{"formula": "SnGeSi2O8", "sg": "Immm", "xc": "PBE", "remark": "doubtful: it includes the strain energy of another functional's geometry", "energy of mixing from GeSiO4 and SnSiO4 in the Cmmm structure [meV/atom]": 19.38}